Relaxed structures from a DFT study of these cases:
- a Si dangling bond (backed by three N) with Sb in place of the Si near the interface of Si3N4 on the polar faces of Al0.25Ga0.75N
- a Si dangling bond (backed by three N) near the interface of Si3N4 on the polar faces of Al0.25Ga0.75N

They can include metastable forms and reference structures, such as a clean host or a free molecule. Learned potentials proposed many of the starting structures, and made any amorphous part.

A periodic cell (Al20Ga55H20N146SbSi49), relaxed in r2SCAN:
291
Lattice="11.4786 0 0 -0.4415 11.4701 0 -0.3003 -0.2072 23.7841" pbc="T T T"
H 7.287 10.297 0.024
N 10.194 1.191 0.462
N 0.061 6.633 0.566
N 9.176 4.412 0.69
N 6.989 1.997 0.823
N 3.85 2.73 0.798
N 0.755 3.522 0.835
N 6.094 5.042 0.8
N 2.133 8.9 0.846
N 10.57 9.68 0.835
N 4.308 11.081 0.771
N 1.641 0.419 0.947
N 8.308 7.372 0.944
N 5.248 8.05 0.923
N 3.111 5.808 0.952
N 7.468 10.426 1.01
Ga 8.744 2.492 1.233
Al 0.405 1.677 1.341
Ga 10.151 7.859 1.343
Al 9.251 10.965 1.313
Ga 6.537 0.284 1.407
Ga 3.369 0.909 1.407
Ga 5.685 3.199 1.403
Ga 2.59 4.091 1.44
Ga 10.961 4.87 1.403
Ga 1.804 7.053 1.386
Al 0.846 10.19 1.41
Ga 7.84 5.57 1.465
Al 4.768 6.279 1.462
Ga 3.905 9.341 1.498
Ga 6.988 8.64 1.553
N 9.227 10.939 3.236
N 0.356 1.756 3.264
N 8.795 2.517 3.256
N 10.967 4.845 3.317
N 10.104 7.842 3.304
N 0.862 10.077 3.325
N 6.527 0.206 3.368
N 3.493 0.961 3.368
N 5.658 3.327 3.368
N 2.577 4.055 3.397
N 7.827 5.547 3.387
N 4.824 6.333 3.385
N 1.739 7.113 3.382
N 3.897 9.324 3.426
N 6.949 8.615 3.462
Ga 1.687 0.449 3.903
Ga 10.098 1.244 3.94
Ga 6.998 2.015 3.918
Al 3.042 5.826 3.924
Ga 10.548 9.653 3.929
Ga 3.901 2.755 3.985
Ga 0.807 3.516 3.959
Ga 9.205 4.283 3.955
Al 6.086 5.058 3.981
Ga -0.031 6.608 3.994
Ga 8.333 7.344 3.983
Al 5.215 8.083 4.018
Al 2.138 8.859 3.997
Ga 7.453 10.439 3.968
Ga 4.343 11.151 4.026
N 1.691 0.461 5.887
N 10.095 1.227 5.898
N 6.985 1.957 5.901
N 3.89 2.749 5.932
N 0.772 3.542 5.921
N 9.25 4.298 5.909
N 6.104 5.042 5.868
N 2.995 5.841 5.853
N -0.034 6.556 5.949
N 8.333 7.359 5.922
N 5.187 8.13 5.899
N 2.16 8.852 5.902
N 10.533 9.652 5.885
N 7.419 10.456 5.925
N 4.364 11.131 5.984
Al 6.542 0.214 6.527
Ga 8.757 2.496 6.513
Ga 5.666 3.255 6.53
Ga 2.565 4.048 6.521
Al 10.979 4.798 6.524
Ga 7.871 5.554 6.499
Ga 4.769 6.319 6.517
Al 1.718 7.094 6.491
Ga 10.112 7.873 6.531
Ga 6.973 8.644 6.503
Al 3.889 9.368 6.521
Ga 0.829 10.148 6.545
Ga 9.208 10.917 6.542
Ga 3.448 0.963 6.56
Ga 0.382 1.735 6.556
N 6.529 0.212 8.435
N 10.983 4.785 8.425
N 7.821 5.548 8.44
N 1.72 7.094 8.385
N 3.915 9.328 8.414
N 3.413 0.999 8.529
N 0.41 1.696 8.536
N 8.749 2.498 8.462
N 5.623 3.278 8.495
N 2.604 4.003 8.486
N 4.82 6.312 8.479
N 10.101 7.908 8.477
N 6.938 8.622 8.451
N 0.841 10.192 8.524
N 9.206 10.914 8.499
Ga 9.191 4.305 9.033
Al 6.098 5.027 9.047
Ga -0.044 6.599 9.023
Ga 8.308 7.356 9.009
Al 5.213 8.087 9.025
Ga 10.08 1.234 9.115
Ga 6.971 1.992 9.092
Al 3.889 2.753 9.102
Ga 0.836 3.512 9.131
Ga 3.014 5.81 9.087
Ga 2.147 8.858 9.11
Ga 7.42 10.406 9.079
Ga 4.301 11.132 9.062
Al 1.711 0.452 9.173
Ga 10.555 9.692 9.184
N 6.116 4.993 10.943
N 8.334 7.375 10.922
N 5.197 8.081 10.914
N 3.887 2.76 11.006
N 9.181 4.303 10.968
N 2.954 5.834 11.037
N -0.026 6.634 10.95
N 7.421 10.405 11.044
N 4.251 11.045 11.005
N 1.677 0.453 11.107
N 10.055 1.294 11.07
N 7.025 1.971 11.07
N 0.807 3.491 11.136
N 2.169 8.806 11.081
N 10.551 9.751 11.208
Ga 10.96 4.86 11.517
Ga 6.453 0.155 11.593
Al 8.763 2.57 11.589
Ga 5.654 3.221 11.63
Ga 7.842 5.618 11.572
Ga 4.771 6.266 11.552
Ga 10.09 7.897 11.588
Ga 6.968 8.591 11.551
Al 3.918 9.264 11.607
Ga 3.47 0.964 11.711
Al 0.341 1.706 11.661
Al 1.664 7.069 11.666
Ga 9.121 11.014 11.748
Ga 2.59 4.054 11.789
Ga 0.933 10.113 11.875
H 0.207 1.534 13.243
H 3.751 1.122 13.297
N 6.072 -0.034 13.422
N 8.887 2.939 13.419
N 4.993 6.095 13.449
N 6.96 8.271 13.437
N 10.78 5.185 13.461
N 8.06 5.765 13.498
N 1.388 7.151 13.535
N 9.984 7.808 13.484
N 4.043 8.685 13.56
N 5.552 3.121 13.717
N 2.925 4.268 13.67
N 9.005 -0.027 13.811
N 1.548 9.834 13.827
H 6.527 3.359 13.93
H -0.026 4.522 13.877
Si 9.132 4.556 13.903
Si 8.382 7.423 13.987
Si 5.473 7.605 14.04
H 4.255 9.62 13.95
Si -0.211 6.842 14.098
Si 4.538 4.638 14.206
H 0.421 2.654 14.313
Si 2.366 8.346 14.318
Si 5.557 1.304 14.44
H 9.309 10.952 14.362
Si 6.931 11.145 14.49
Si 8.807 1.675 14.561
N 0.534 3.385 15.031
N 7.229 1.355 15.133
Si 2.165 3.887 15.145
Si 0.882 10.621 15.123
N 1.505 0.824 15.397
N 9.258 4.467 15.637
N 10.654 10.669 15.552
N 3.362 2.727 15.717
N 8.456 7.858 15.694
N 4.631 0.437 15.775
N 10.045 1.854 15.774
H 9.687 5.38 15.843
N -0.386 6.778 15.849
N 5.678 7.619 15.756
N 6.565 10.132 15.786
N 4.708 4.813 15.933
N 2.771 8.034 16.002
Si -0.127 0.83 16.148
Si 10.622 3.436 16.066
Si 3.006 1.174 16.18
N 1.933 5.231 16.286
Si 7.018 8.559 16.318
Si 9.829 7.645 16.724
Si 4.344 7.911 16.737
Si 4.553 3.314 16.842
N 1.281 10.049 16.763
Si 5.246 10.828 16.782
H 6.447 2.024 16.907
Si 0.484 5.748 17.048
Si 3.449 5.37 17.057
Si -0.366 10.245 17.182
Sb 7.752 5.323 17.442
N 4.224 9.544 17.369
N 11.037 4.184 17.513
Si 2.49 9.159 17.459
N 5.732 2.344 17.565
N 2.614 1.379 17.828
N 9.343 6.456 17.837
N 10.306 8.941 17.788
N -0.168 0.372 17.872
N 4.051 6.688 17.932
N 6.838 0.024 18.007
N 7.091 8.667 18.043
N 3.544 4.005 18.064
H 2.092 0.637 18.27
N 0.497 6.744 18.467
Si 7.368 10.292 18.74
Si 2.742 2.754 18.857
Si 5.971 1.184 19.021
N 9.554 2.21 19.045
Si 10.016 3.864 18.984
N 8.32 4.486 19.201
Si 10.406 6.471 19.21
N 2.078 8.837 19.182
Si 10.326 0.7 19.297
N 8.972 10.665 19.339
H 8.588 2.235 19.413
Si 10.099 9.301 19.5
Si 4.222 6.283 19.66
Si 6.527 8.052 19.65
N 4.929 -0.163 19.767
N 1.323 3.045 19.829
Si 1.526 7.277 19.794
N 3.901 2.352 20.022
N 5.468 4.965 19.99
N 10.881 4.981 19.965
N 2.511 5.875 20.094
N 9.8 7.774 20.133
N 4.871 7.903 20.101
N 6.532 2.194 20.249
N 6.669 9.702 20.199
N 2.167 0.332 20.364
Si 7.179 5.141 20.386
N -0.03 9.891 20.442
Si 1.729 10.07 20.442
Si 1.109 4.664 20.467
N 7.396 6.845 20.493
Si 3.819 0.765 20.622
Si 5.243 3.244 20.579
Si 4.761 9.7 20.653
Si 1.143 1.601 20.914
N 11 0.937 21.014
H -0.396 10.698 20.968
N 0.671 7.391 21.422
Si 8.73 7.471 21.442
H 0.14 8.263 21.395
H 7.595 1.006 21.626
N 3.119 9.823 21.555
Si 7.274 10.159 21.787
N 8.348 0.359 21.937
N 7.355 4.522 22.042
N 4.679 3.573 22.237
N 0.779 4.845 22.186
N 8.334 8.906 22.243
N 4.078 0.914 22.315
N 9.578 6.086 22.271
N 5.528 10.126 22.252
Si 9.788 1.279 22.37
N 1.694 2.314 22.391
N 10.104 3.061 22.382
H 5.344 6.14 22.445
Si -0.142 6.261 22.526
Si 8.967 4.448 22.706
Si 3.491 2.423 22.844
Si 5.756 4.772 22.834
Si 4.044 10.807 22.798
Si 0.386 3.357 22.892
H 1.914 8.675 23.608
H 10.179 9.45 23.595
H 7.941 7.293 23.717
H 4.974 7.9 23.685

A periodic cell (Al20Ga55H20N146SbSi49, charge -1, net moment 1 μB), relaxed in r2SCAN:
291
Lattice="11.4786 0 0 -0.4415 11.4701 0 -0.3003 -0.2072 23.7841" pbc="T T T"
H 7.308 10.276 0.024
N 10.193 1.19 0.462
N 0.064 6.63 0.572
N 9.179 4.412 0.708
N 6.989 1.994 0.835
N 3.842 2.721 0.809
N 0.754 3.522 0.835
N 6.083 5.036 0.831
N 2.135 8.896 0.845
N 10.571 9.675 0.837
N 4.308 11.076 0.77
N 8.304 7.364 0.95
N 5.247 8.045 0.928
N 1.639 0.413 0.953
N 3.111 5.804 0.963
N 7.47 10.421 1.011
Ga 8.748 2.488 1.23
Al 0.404 1.675 1.335
Ga 10.151 7.853 1.338
Al 9.252 10.962 1.307
Ga 6.537 0.276 1.398
Ga 3.369 0.9 1.407
Ga 5.678 3.19 1.409
Ga 2.587 4.086 1.44
Ga 10.964 4.87 1.406
Ga 1.803 7.05 1.386
Al 0.845 10.183 1.407
Ga 7.836 5.561 1.475
Al 4.766 6.277 1.474
Ga 3.906 9.339 1.496
Ga 6.988 8.636 1.553
N 9.23 10.936 3.233
N 0.358 1.753 3.262
N 8.798 2.513 3.257
N 10.97 4.843 3.321
N 10.105 7.838 3.302
N 0.865 10.071 3.324
N 6.529 0.2 3.364
N 3.495 0.955 3.369
N 5.658 3.321 3.374
N 2.579 4.051 3.4
N 7.829 5.543 3.396
N 4.825 6.332 3.393
N 1.741 7.111 3.384
N 3.899 9.321 3.426
N 6.951 8.611 3.462
Ga 1.689 0.445 3.899
Ga 10.101 1.24 3.937
Ga 7 2.009 3.914
Al 3.043 5.823 3.924
Ga 10.55 9.649 3.924
Ga 3.902 2.749 3.986
Ga 0.81 3.512 3.959
Ga 9.208 4.279 3.955
Al 6.087 5.053 3.983
Ga -0.028 6.606 3.993
Ga 8.335 7.341 3.984
Al 5.217 8.08 4.02
Al 2.141 8.856 3.997
Ga 7.457 10.437 3.964
Ga 4.347 11.147 4.024
N 1.696 0.457 5.883
N 10.1 1.223 5.894
N 6.99 1.953 5.898
N 3.895 2.745 5.931
N 0.778 3.538 5.919
N 9.256 4.295 5.908
N 6.107 5.039 5.869
N 3 5.837 5.853
N -0.028 6.554 5.947
N 8.338 7.357 5.921
N 5.192 8.128 5.9
N 2.167 8.85 5.9
N 10.538 9.649 5.879
N 7.424 10.453 5.921
N 4.37 11.128 5.982
Al 6.548 0.211 6.526
Ga 8.762 2.492 6.509
Ga 5.671 3.251 6.53
Ga 2.571 4.045 6.522
Al 10.987 4.796 6.52
Ga 7.876 5.552 6.497
Ga 4.774 6.316 6.518
Al 1.725 7.092 6.49
Ga 10.117 7.872 6.529
Ga 6.978 8.643 6.504
Al 3.894 9.366 6.522
Ga 0.833 10.144 6.543
Ga 9.213 10.912 6.539
Ga 3.454 0.959 6.56
Ga 0.388 1.732 6.552
N 6.537 0.211 8.432
N 10.996 4.783 8.417
N 7.829 5.547 8.434
N 1.732 7.092 8.38
N 6.945 8.622 8.448
N 3.923 9.327 8.412
N 3.422 0.996 8.525
N 0.419 1.693 8.525
N 8.758 2.495 8.454
N 5.631 3.277 8.491
N 2.614 4 8.484
N 4.829 6.31 8.477
N 10.109 7.907 8.47
N 0.847 10.187 8.517
N 9.212 10.908 8.492
Ga 9.203 4.304 9.025
Al 6.108 5.025 9.049
Ga -0.034 6.599 9.017
Ga 8.317 7.355 9.007
Al 5.221 8.086 9.027
Ga 10.089 1.228 9.108
Ga 6.979 1.991 9.091
Al 3.9 2.75 9.106
Ga 0.847 3.507 9.129
Ga 3.023 5.807 9.091
Ga 2.155 8.856 9.111
Ga 7.427 10.405 9.084
Ga 4.311 11.131 9.067
Al 1.719 0.447 9.167
Ga 10.562 9.689 9.188
N 9.2 4.305 10.948
N 6.129 4.992 10.942
N -0.011 6.639 10.935
N 8.345 7.376 10.913
N 5.206 8.08 10.911
N 3.902 2.759 11.006
N 2.966 5.833 11.037
N 7.428 10.406 11.045
N 4.263 11.045 11.007
N 1.683 0.445 11.087
N 10.068 1.286 11.053
N 7.036 1.973 11.062
N 0.824 3.483 11.126
N 2.181 8.806 11.078
N 10.559 9.749 11.204
Ga 10.981 4.861 11.508
Ga 6.462 0.162 11.601
Al 8.783 2.569 11.571
Ga 5.668 3.221 11.639
Ga 7.862 5.615 11.572
Ga 4.785 6.265 11.558
Ga 10.102 7.893 11.59
Ga 6.98 8.588 11.554
Al 3.929 9.263 11.61
Ga 3.469 0.96 11.717
Al 0.353 1.697 11.652
Al 1.675 7.069 11.668
Ga 2.604 4.05 11.795
Ga 9.129 11.014 11.76
Ga 0.943 10.113 11.878
H 0.233 1.496 13.23
H 3.67 1.103 13.288
N 6.088 0.004 13.432
N 8.93 2.93 13.377
N 10.822 5.192 13.427
N 6.974 8.265 13.432
N 8.093 5.761 13.481
N 5.007 6.101 13.453
N 1.401 7.155 13.529
N 9.998 7.808 13.479
N 4.057 8.692 13.555
N 5.572 3.133 13.733
N 2.942 4.274 13.671
N 9.023 -0.026 13.8
N 1.562 9.836 13.822
H 6.545 3.388 13.944
H 0.003 4.525 13.864
Si 9.179 4.553 13.888
Si 8.398 7.414 13.989
Si 5.488 7.611 14.044
H 4.265 9.624 13.953
Si -0.2 6.839 14.104
Si 4.546 4.65 14.218
H 0.457 2.636 14.312
Si 2.377 8.346 14.315
H 9.326 10.958 14.36
Si 5.616 1.335 14.479
Si 6.955 11.163 14.493
Si 8.844 1.7 14.553
N 0.561 3.376 15.017
N 7.273 1.37 15.145
Si 2.174 3.893 15.147
Si 0.9 10.616 15.127
N 1.536 0.816 15.402
N 10.673 10.667 15.543
N 9.28 4.366 15.556
N 10.089 1.838 15.748
N 3.379 2.741 15.724
N 8.463 7.871 15.685
N 4.659 0.459 15.781
N -0.371 6.8 15.845
N 5.687 7.637 15.758
N 6.576 10.148 15.784
N 4.694 4.838 15.943
Si 10.626 3.441 16.042
H 9.38 5.257 16.024
N 2.785 8.039 15.994
Si -0.101 0.828 16.142
Si 3.029 1.187 16.184
N 1.915 5.232 16.289
Si 7.035 8.574 16.318
Si 9.819 7.615 16.727
Si 4.351 7.916 16.74
N 1.282 10.038 16.766
Si 5.259 10.838 16.788
Si 4.558 3.339 16.857
H 6.482 2.093 16.965
Si 0.447 5.742 17.042
Si 3.421 5.384 17.064
Si -0.37 10.236 17.176
N 4.229 9.553 17.366
N 11.017 4.183 17.504
Si 2.495 9.156 17.462
N 5.722 2.364 17.594
Sb 7.495 5.48 17.66
N 2.627 1.387 17.832
N 9.324 6.433 17.828
N 10.292 8.941 17.785
N -0.162 0.372 17.867
N 4.02 6.702 17.938
N 6.835 0.043 18.017
N 7.113 8.707 18.039
N 3.54 4.022 18.077
H 2.089 0.649 18.26
N 0.473 6.745 18.468
Si 7.369 10.312 18.748
Si 2.745 2.763 18.864
Si 5.963 1.194 19.035
N 9.525 2.228 19.031
Si 9.946 3.899 18.963
Si 10.367 6.471 19.2
N 2.073 8.838 19.182
Si 10.316 0.723 19.277
N 8.299 4.542 19.319
N 8.973 10.685 19.342
H 8.567 2.239 19.42
Si 10.091 9.307 19.493
Si 6.539 8.032 19.626
Si 4.213 6.291 19.668
N 4.925 -0.161 19.774
N 1.325 3.046 19.831
Si 1.506 7.276 19.782
N 3.899 2.36 20.036
N 10.863 4.981 19.958
N 5.449 4.979 20.058
N 2.496 5.881 20.092
N 9.781 7.784 20.139
N 4.872 7.913 20.086
N 6.67 9.7 20.2
N 6.522 2.189 20.277
N 2.164 0.334 20.368
Si 1.084 4.667 20.449
N -0.034 9.895 20.44
Si 1.725 10.069 20.441
Si 7.17 5.191 20.46
Si 3.814 0.767 20.626
Si 5.241 3.251 20.604
N 7.365 6.894 20.609
Si 4.773 9.694 20.647
Si 1.137 1.607 20.908
N 10.991 0.956 21.004
H -0.402 10.704 20.961
N 0.662 7.398 21.426
H 0.128 8.268 21.398
Si 8.735 7.509 21.473
H 7.588 1.032 21.6
N 3.119 9.819 21.556
Si 7.278 10.177 21.782
N 8.335 0.385 21.932
N 7.333 4.544 22.106
N 0.772 4.846 22.18
N 4.066 0.908 22.323
N 4.672 3.562 22.269
N 9.575 6.101 22.293
N 8.371 8.961 22.266
N 5.53 10.127 22.255
Si 9.781 1.291 22.354
N 1.684 2.311 22.396
N 10.093 3.071 22.394
H 5.297 6.137 22.493
Si -0.144 6.263 22.52
Si 8.958 4.462 22.722
Si 4.041 10.799 22.791
Si 3.48 2.415 22.852
Si 0.379 3.361 22.889
Si 5.733 4.773 22.865
H 1.915 8.671 23.607
H 10.164 9.446 23.597
H 7.934 7.265 23.722
H 4.973 7.89 23.69

A periodic cell (Al20Ga55H20N146SbSi49, charge +1, net moment 1 μB), relaxed in HSE06:
291
Lattice="11.4786 0 0 -0.4415 11.4701 0 -0.3003 -0.2072 23.7841" pbc="T T T"
H 7.412 10.259 0.023
N 10.222 1.198 0.498
N 0.052 6.636 0.55
N 9.227 4.4 0.717
N 6.154 5.007 0.744
N 7.028 1.97 0.79
N 3.882 2.733 0.805
N 0.793 3.527 0.848
N 2.146 8.902 0.84
N 10.587 9.684 0.837
N 4.316 11.083 0.768
N 1.66 0.424 0.943
N 3.133 5.808 0.936
N 8.335 7.373 0.934
N 5.274 8.039 0.901
N 7.505 10.412 1.014
Ga 8.77 2.491 1.279
Ga 6.563 0.261 1.412
Ga 3.385 0.907 1.43
Al 0.436 1.683 1.372
Ga 5.727 3.175 1.415
Ga 11.001 4.877 1.427
Al 4.798 6.264 1.435
Ga 1.819 7.052 1.37
Ga 10.166 7.865 1.359
Al 0.866 10.196 1.424
Al 9.28 10.964 1.35
Ga 2.623 4.1 1.46
Ga 7.882 5.577 1.465
Ga 3.923 9.327 1.491
Ga 7.011 8.625 1.557
N 0.38 1.757 3.279
N 8.812 2.512 3.268
N 10.99 4.845 3.328
N 10.124 7.842 3.31
N 0.882 10.08 3.329
N 9.249 10.938 3.254
N 6.548 0.201 3.36
N 3.514 0.961 3.374
N 5.688 3.318 3.358
N 2.602 4.055 3.401
N 7.85 5.545 3.377
N 4.852 6.323 3.358
N 1.756 7.11 3.364
N 3.918 9.319 3.414
N 6.968 8.61 3.459
Ga 1.71 0.448 3.924
Ga 7.018 2.004 3.94
Al 3.065 5.83 3.922
Ga 10.571 9.649 3.945
Ga 10.122 1.241 3.957
Ga 3.925 2.755 3.994
Ga 0.831 3.52 3.976
Ga 9.226 4.284 3.966
Al 6.11 5.054 3.979
Ga -0.008 6.61 4.004
Ga 8.351 7.343 3.992
Al 5.233 8.075 4.014
Al 2.159 8.853 3.995
Ga 7.47 10.433 3.978
Ga 4.364 11.143 4.029
N 3.011 5.842 5.846
N 1.707 0.461 5.893
N 10.11 1.227 5.903
N 6.999 1.954 5.905
N 3.908 2.75 5.931
N 0.789 3.543 5.925
N 9.264 4.297 5.91
N 6.118 5.04 5.861
N -0.019 6.558 5.949
N 8.346 7.358 5.922
N 5.202 8.125 5.891
N 2.175 8.85 5.895
N 10.548 9.651 5.89
N 7.433 10.454 5.926
N 4.38 11.129 5.98
Al 6.556 0.21 6.536
Ga 8.772 2.495 6.52
Ga 5.68 3.256 6.537
Ga 2.582 4.051 6.525
Al 10.995 4.799 6.529
Ga 7.884 5.555 6.504
Ga 4.784 6.318 6.517
Al 1.734 7.093 6.493
Ga 10.124 7.873 6.539
Ga 6.984 8.642 6.508
Al 3.904 9.363 6.52
Ga 9.221 10.915 6.549
Ga 3.465 0.963 6.565
Ga 0.398 1.736 6.563
Ga 0.844 10.146 6.551
N 6.538 0.214 8.438
N 10.992 4.787 8.424
N 7.828 5.55 8.437
N 1.727 7.093 8.382
N 6.946 8.623 8.45
N 3.923 9.328 8.41
N 3.426 1 8.525
N 0.419 1.699 8.532
N 8.758 2.498 8.46
N 5.633 3.28 8.494
N 2.613 4.006 8.484
N 4.827 6.312 8.475
N 10.105 7.909 8.477
N 0.847 10.191 8.521
N 9.212 10.913 8.499
Ga 9.198 4.306 9.031
Al 6.106 5.03 9.049
Ga -0.04 6.601 9.024
Ga 8.313 7.356 9.016
Al 5.221 8.088 9.024
Ga 10.089 1.233 9.112
Ga 6.982 1.995 9.094
Al 3.898 2.757 9.103
Ga 0.844 3.514 9.131
Ga 3.02 5.813 9.088
Ga 2.153 8.856 9.105
Ga 7.427 10.405 9.084
Ga 4.31 11.132 9.061
Al 1.719 0.453 9.167
Ga 10.56 9.691 9.189
N 6.118 4.998 10.943
N -0.034 6.64 10.947
N 8.33 7.377 10.925
N 5.199 8.083 10.912
N 3.894 2.766 11.006
N 9.184 4.306 10.956
N 2.951 5.84 11.037
N 7.422 10.407 11.048
N 4.256 11.046 11.002
N 1.684 0.455 11.092
N 10.062 1.292 11.058
N 7.03 1.976 11.068
N 0.81 3.496 11.13
N 2.164 8.806 11.073
N 10.547 9.751 11.208
Ga 10.956 4.863 11.518
Ga 4.77 6.27 11.544
Ga 6.457 0.161 11.588
Al 0.347 1.707 11.646
Al 8.778 2.573 11.582
Ga 5.662 3.229 11.621
Ga 7.85 5.615 11.576
Ga 10.082 7.899 11.603
Ga 6.97 8.592 11.558
Al 3.912 9.262 11.588
Ga 3.472 0.966 11.7
Al 1.651 7.071 11.665
Ga 9.122 11.022 11.746
Ga 2.591 4.058 11.777
Ga 0.927 10.12 11.854
H 0.234 1.503 13.228
H 3.738 1.138 13.293
N 6.076 0.009 13.422
N 8.926 2.937 13.394
N 10.771 5.197 13.445
N 4.983 6.102 13.445
N 6.945 8.271 13.447
N 8.048 5.755 13.495
N 1.352 7.16 13.536
N 9.951 7.81 13.498
N 4.021 8.691 13.54
N 5.549 3.14 13.741
N 2.927 4.273 13.666
N 8.996 0.001 13.812
N 1.531 9.849 13.803
H -0.04 4.535 13.864
Si 9.133 4.561 13.926
H 4.231 9.624 13.925
H 6.519 3.393 13.957
Si 8.355 7.398 14
Si 5.451 7.616 14.024
Si -0.252 6.836 14.104
Si 4.528 4.656 14.202
H 0.435 2.645 14.279
Si 2.336 8.363 14.285
Si 5.58 1.345 14.432
H 9.296 10.978 14.362
Si 6.932 11.183 14.486
Si 8.814 1.712 14.568
N 0.532 3.382 14.99
Si 2.141 3.91 15.124
Si 0.853 10.606 15.106
N 7.232 1.38 15.151
N 1.495 0.805 15.406
N 10.627 10.661 15.525
N 9.199 4.324 15.599
N 5.633 7.654 15.743
N 8.405 7.824 15.715
N 4.625 0.49 15.762
N 10.063 1.833 15.793
N 3.327 2.77 15.752
N 6.55 10.165 15.781
N 4.681 4.856 15.943
N -0.432 6.764 15.857
Si 10.603 3.447 16.004
N 2.744 8.064 15.969
Si -0.131 0.801 16.155
Si 2.993 1.194 16.154
H 9.115 5.139 16.192
N 1.91 5.238 16.282
Si 6.984 8.575 16.291
Si 9.743 7.532 16.749
Si 4.304 7.971 16.697
N 1.213 10.004 16.738
Si 5.224 10.86 16.745
Si 4.533 3.365 16.825
H 6.398 2.055 16.905
Si 3.416 5.43 17.03
Si 0.443 5.755 17.011
Si -0.436 10.17 17.136
N 4.175 9.597 17.348
Si 2.445 9.162 17.433
N 11.075 4.158 17.464
N 5.675 2.366 17.563
N 2.56 1.387 17.801
N 10.21 8.895 17.773
N -0.191 0.284 17.875
N 9.313 6.34 17.901
N 3.941 6.776 17.91
N 6.8 0.093 18.009
N 7.014 8.734 18.02
N 3.537 4.053 18.095
H 1.98 0.665 18.203
H 8.938 2.06 18.35
Sb 7.436 5.755 18.415
N 0.462 6.771 18.43
Si 7.318 10.334 18.728
Si 2.684 2.748 18.82
Si 10.147 3.832 18.913
Si 5.825 1.221 18.951
N 9.634 2.137 19.095
Si 10.421 6.459 19.201
N 2.029 8.864 19.173
Si 10.376 0.603 19.335
N 8.447 4.243 19.272
N 8.928 10.639 19.383
Si 10.042 9.256 19.476
Si 4.038 6.423 19.625
Si 6.426 8.123 19.619
N 4.918 -0.094 19.773
N 5.075 5.01 19.823
Si 1.417 7.329 19.782
N 3.895 2.301 19.936
N 1.325 3.064 19.852
N 10.92 4.965 19.938
N 2.401 5.948 20.099
N 9.787 7.735 20.143
N 4.78 7.985 20.102
N 6.396 2.388 20.18
N 7.334 6.83 20.218
N 6.59 9.762 20.175
N 2.12 0.349 20.355
N -0.078 9.886 20.409
Si 1.675 10.086 20.419
Si 4.965 3.437 20.528
Si 7.674 3.385 20.47
Si 1.103 4.703 20.479
Si 3.763 0.743 20.647
Si 4.723 9.754 20.65
Si 1.128 1.62 20.93
N 10.999 0.919 21.044
H -0.454 10.641 20.992
Si 8.606 7.349 21.324
N 0.595 7.417 21.426
H 0.033 8.265 21.405
N 3.091 9.914 21.522
Si 7.227 10.094 21.768
N 8.373 0.285 22.06
N 7.495 4.025 22.056
N 4.63 3.629 22.211
N 0.764 4.864 22.193
H 5.801 5.989 22.245
N 9.514 6.018 22.24
N 8.164 8.743 22.18
N 5.495 10.152 22.244
N 4.086 0.95 22.312
Si 9.841 1.227 22.433
N 1.723 2.338 22.389
N 10.173 3.018 22.4
H 7.614 0.777 22.548
Si -0.198 6.261 22.52
Si 9.056 4.378 22.75
Si 5.908 4.625 22.798
Si 4.03 10.834 22.807
Si 3.483 2.432 22.871
Si 0.426 3.371 22.915
H 1.909 8.686 23.604
H 10.23 9.459 23.6
H 7.982 7.327 23.71
H 5.012 7.905 23.667
